{"formula": "cation-codoped polar orthorhombic Hf₀.₅Zr₀.₅O₂ containing Al (12.5% of cation sites) and W (6.25% of cation sites)", "case": "fully relaxed at zero stress, one Hf₁₃Zr₁₃Al₄W₂O₆₄ special quasirandom structure, uniform switching path that exchanges the polar and spacer layers", "xc": "DFT (LDA)", "remark": "not checked against measurements", "energy difference between the reversed and initial states at fixed dopant positions [meV per formula unit]": -17.8, "ferroelectric polarization P_s along c, half of the total reversal 2P_s [μC/cm2]": 44.6}